Calculated properties

GaPbIO6 [P312], +0.5% biaxial strain in the (0001) plane by SCAN -> calculated band gap 2.00 eV
Br$_{2}$I$_{2}$InPbTl [Cm, no. 8] by DFT-HSE06 -> calculated band gap 2.54 eV
As$_{4}$CdMgSi$_{2}$ [I$\bar{4}$, no. 82] by r2SCAN+rVV10 -> calculated band gap 1.54 eV
CuInPd$_{2}$ [Fm$\bar{3}$m, no. 225], keeping the HfPd$_{2}$In lattice by HISS -> calculated band gap 0.00 eV